Simulation summary

Al7Sr2Zn (P-4m2) | r2SCAN | interband imaginary permittivity ε″ at 3 eV: 21 | interband imaginary permittivity ε″ at 5 eV: 4.1
La3Ni3Ga (Cmcm) | r2SCAN | interband imaginary permittivity ε″ at 0.5 eV: 90 | interband imaginary permittivity ε″ at 0.75 eV: 63 | interband imaginary permittivity ε″ at 1 eV: 47 | interband imaginary permittivity ε″ at 1.25 eV: 33 | interband imaginary permittivity ε″ at 1.5 eV: 26 | interband imaginary permittivity ε″ at 2 eV: 21
AgGa2Sr (R-3m) | r2SCAN | interband imaginary permittivity ε″ at 3 eV: 9.4 | interband imaginary permittivity ε″ at 5 eV: 4.9
Mg5NiZn4 (P4/mmm) | r2SCAN | interband imaginary permittivity ε″ at 0.5 eV: 133 | interband imaginary permittivity ε″ at 0.75 eV: 87 | interband imaginary permittivity ε″ at 1 eV: 58 | interband imaginary permittivity ε″ at 1.25 eV: 47 | interband imaginary permittivity ε″ at 1.5 eV: 26 | interband imaginary permittivity ε″ at 2 eV: 16
Fe6ScTi5 (Immm) | r2SCAN | interband imaginary permittivity ε″ at 3 eV: 32 | interband imaginary permittivity ε″ at 5 eV: 11
Sc4Ni3Al16 (P4/mmm) | r2SCAN | interband imaginary permittivity ε″ at 0.5 eV: 44 | interband imaginary permittivity ε″ at 0.75 eV: 46 | interband imaginary permittivity ε″ at 1 eV: 36 | interband imaginary permittivity ε″ at 1.25 eV: 27 | interband imaginary permittivity ε″ at 1.5 eV: 27 | interband imaginary permittivity ε″ at 2 eV: 24
Al4BaNi (Pmma) | r2SCAN | interband imaginary permittivity ε″ at 3 eV: 16 | interband imaginary permittivity ε″ at 5 eV: 6.6
In2Sr2Zn (C2/m) | r2SCAN | interband imaginary permittivity ε″ at 0.5 eV: 38 | interband imaginary permittivity ε″ at 0.75 eV: 25 | interband imaginary permittivity ε″ at 1 eV: 23 | interband imaginary permittivity ε″ at 1.25 eV: 22 | interband imaginary permittivity ε″ at 1.5 eV: 25 | interband imaginary permittivity ε″ at 2 eV: 15